Simulation summary

Within DFT-PBE, FeAl2O4 (space group Fd-3m) is found to have a largest spin moment on one atom of 3.480 μB.